First-principles data

Q: What does GGA-PBEsol give for O₆PbRuSr₂ (P4/mmm, tetragonal)?
A: The volume is 14 Å³ per atom.

Task: estimate the GGA-PBE result for sodium bismuth sulfide (Cmmm, orthorhombic).
Answer: volume 24 Å³ per atom